Simulation summary

Crystal, Symmetry, System, Method, Result
platinum, "Fm-3m, no. 225", "interstitial H at the 60° dislocation with Burgers vector b = 1/2⟨110⟩, 1/2⟨110⟩(111) slip system, dislocation line along ⟨110⟩, one defect every 8.3 Å along the dislocation", DFT (PBEsol), "nearest-neighbor distance of H in the bulk 1.84 Å; Lowdin charge of H, bulk -0.10 e"
ZnTe, F-43m, "interstitial H at the Te core of the 30° Shockley partial, Burgers vector 1/6⟨112⟩, line along ⟨110⟩, glide plane (111), lowest core structure found, one defect per 17.3 Å of line", DFT (r2SCAN), "nearest-neighbour distance of H in the bulk, charge state +1 1.69 Å; Löwdin partial charge of H in the bulk for the +1 charge state -0.10 e"
carborundum, "F-43m, no. 216", "H interstitial at the Si-core 30° Shockley partial dislocation, Burgers vector 1/6⟨112⟩, line along ⟨110⟩, glide plane (111), core structure: glide set, with its core atoms paired along the line, one defect per 12.3 Å of line", DFT (r2SCAN), "shortest bond length of H at the dislocation core in the +1 charge state 1.50 Å; Loewdin partial charge of the hydrogen atom at the dislocation core, for overall defect charge +1 -0.18 e; core-centre distance of the minimum-energy site, charge +1 0.6 Å; excess Voronoi volume of its most stable site in the clean dislocation core, for charge state +1 2.6 %"
CdTe, F-43m, "interstitial H at the Te core of the 30° Shockley partial, Burgers vector 1/6⟨112⟩, line along ⟨110⟩, glide plane (111), lowest core structure found, one defect per 18.5 Å of line", DFT (r2SCAN), "nearest-neighbour distance of H in the bulk, charge state +1 1.67 Å; Löwdin partial charge of H in the bulk for the +1 charge state -0.06 e"